According to r2SCAN, an unsupported (100) film with a thickness of 0.76 nm, made of cubic metallic rhodium (Fm-3m, No. 225) (thickness: 4 atomic layers, adsorbate: F (ordered, top side only), coverage: 6.9 atoms/nm²) (remark: this method missed its lab check on elements' work functions; magnetic here, unlike the bulk, perhaps spuriously) has a mean work function φ (upper and lower surfaces) of 5.80 eV.

According to r²SCAN+rVV10, Co grown pseudomorphically on Ag(110) (3 ML film) (remark: two layers have merged into one denser, buckled layer) has a surface work function of 4.73 eV, a closest film–substrate contact to Ag, first film layer of 2.67 angstrom, a q_Bader per atom (first layer) of 0.09 e, an absolute Hirshfeld spin moment per atom of the top layer of 2.05 Bohr magnetons and an εd − EF (top layer) of -1.98 eV.

At the rev-vdW-DF2 level, an adlayer of CO on the Si-terminated (10-12) surface of NbSi2 (supercell area of 1.53 nm²) shows a work function for an areal density of 5.9 adsorbates per nm² of 5.38 eV, an average net Bader charge on each adsorbate at 5.9 nm^-2 of -1.03 e, a work function for an areal density of 6.5 adsorbates per nm² of 5.31 eV, an average net Bader charge on each adsorbate at 6.5 nm^-2 of -0.97 e, a work function for an areal density of 7.8 adsorbates per nm² of 5.27 eV and an average net Bader charge on each adsorbate at 7.8 nm^-2 of -0.89 e.

According to r²SCAN+rVV10, an isolated Hf atom on free-standing Stone-Wales-defected graphene (adatom binding site, substrate supercell of 72 atoms) has a vacuum level on the atom's side minus Fermi level of 3.53 eV.

According to rev-vdW-DF2, an adlayer of acac on Co/Si-terminated CoSi2(110) (1.21 nm² cell, acac: acetylacetonate) (remark: the surface itself rearranges; at best metastable in rev-vdW-DF2; a forced packing, past saturation) has a work function for an areal density of 5.8 adsorbates per nm² of 4.39 eV and an average net Bader charge on each adsorbate at 5.8 nm^-2 of -1.00 e.

According to rev-vdW-DF2//r²SCAN+rVV10, TiN(111), with a full layer of O in the places of the next N, after adsorbing 12.9 F per nm² (0.93 nm² supercell) (remark: a rebuilt layer, which a real surface needn't reach) has a surface work function of 6.87 eV and a work-function difference, modified minus unmodified surface of 1.06 eV.

According to rev-vdW-DF2, cyclopentadienyl adsorbates on molybdenum (110) (supercell area of 1.12 nm²) (remark: at best metastable in rev-vdW-DF2; a forced packing, past saturation) has a work function for an areal density of 4.5 adsorbates per nm² of 4.01 eV and an average net Bader charge on each adsorbate at 4.5 nm^-2 of -0.85 e.

At the RPBE//r²SCAN+rVV10 level, Ru(0001), with a quarter layer of O in hcp hollows (2×2), after adsorbing 15.9 F per nm² (1.01 nm² cell) (remark: a rebuilt layer, which a real surface needn't reach; r2SCAN+rVV10 missed its lab check on level shifts) shows a surface work function of 7.29 eV and a work-function difference, modified minus unmodified surface of 2.29 eV.